Computed values

Crystal & Symmetry & Case & Functional & Remark & Substitutional energy [eV] \\
\hline
Br$_2$Cl$_2$CuRb$_2$ & P2$_1$/c & gallium-for-copper substitution (Ga$_{\mathrm{Cu}}$), substitution level 1/4 & PBEsol+D3(BJ) & doubtful: it includes the strain energy of another functional's geometry & -2.6 \\